Calculated properties

With r²SCAN, we obtain for AgAuIn4 (P4/mmm) a ρ of 8.842 g/cm³, a mean nearest-neighbour (NN) spacing of 2.854 Å, an Au–neighbour distance averaged over the 8 closest atoms of 2.853 Å and an Ag–neighbour distance averaged over the 8 closest atoms of 2.860 Å. With r²SCAN, we obtain for MnCoP4 (P2/m) a ρ of 5.109 g/cm³, a mean nearest-neighbour (NN) spacing of 2.245 Å, a lattice parameter along the a axis of 4.971 Å, a length of lattice vector b of 2.733 Å, a c of 5.689 Å and a β (conventional cell) of 90.18 °. With r²SCAN, we obtain for CuAuZnGeSe4 (I-4) a ρ of 6.411 g/cm³, a mean nearest-neighbour (NN) spacing of 2.444 Å, a lattice parameter along the a axis of 5.693 Å, a c of 11.42 Å and an average nearest-neighbor distance at the 4-coordinate Se site of 2.469 Å. Calculations on ZnInAsS (R3m) with HSE06 yield a ρ of 4.868 g/cm³, a mean nearest-neighbour (NN) spacing of 2.478 Å, a lattice parameter along the a axis of 4.125 Å, a c of 19.95 Å and an average nearest-neighbor distance at the 4-coordinate S site of 2.503 Å.